DFT results

bare Mo(110), surface Mo atom (bonded to 10 Mo, and to O of the adsorbate; 0.1 Å above the adsorbate-free surface's top heavy atom; one of 3 alike) beside the adsorbed product of the step OH* → O* + H* (earlier: OH is adsorbed alone), coverage 0.89 per nm²
functional: r2SCAN ΔSCF on r2SCAN+rVV10 geometries
remark: the product may have lower forms
binding energy E_b of the molybdenum 3d5/2 level with respect to the Fermi energy after calibration to one experimental line: 228.01 eV
Mo 3d5/2 binding energy shift relative to the substrate peak: 0.11 eV
Mo 3d5/2 core-level shift excluding final-state screening, relative to the same line of the substrate: 0.26 eV
Mo 3d5/2 final-state shift vs. the substrate line: -0.15 eV